r²SCAN molecular dynamics gives the recoil ejection of Cl from the surface of (110)-oriented molybdenum with 4.8 × 10¹⁴ chlorine atoms/cm² added to its bare surface (outward normal impulse on the chlorine atom, bound to the surface via 3 molybdenum neighbors and recessed 0.01 Å from the highest atom, recoil energy 4.749 eV, one trajectory in a 0.84 nm² cell at 0 K) a backward pull on the Cl atom 10.28 fs into the trajectory of 1.93 eV/Å, a backward pull on the Cl atom 22.4 fs into the trajectory of 1.92 eV/Å, a backward pull on the Cl atom 36.72 fs into the trajectory of 1.51 eV/Å, a backward pull on the Cl atom 50.86 fs into the trajectory of 1.09 eV/Å, a backward pull on the Cl atom 71.02 fs into the trajectory of 0.64 eV/Å and a backward pull on the Cl atom 94.45 fs into the trajectory of 0.36 eV/Å.